Simulation summary

With DD-PBE0 on HSE06 geometries, we obtain for a H–O defect pair (H_i–O_i) in bixbyite In2O3 (charge 0, spin 1/2, about C1 symmetry, nucleus: In with 6 O at 2.17 to 2.24 Å, 2.64 Å from the atom with the most spin) (remark: this charge is never the stable one) a quadrupole coupling eQVzz/h of ¹¹⁵In of 165 MHz and a net spin on the atom (in its Voronoi cell) of -0.004 electrons.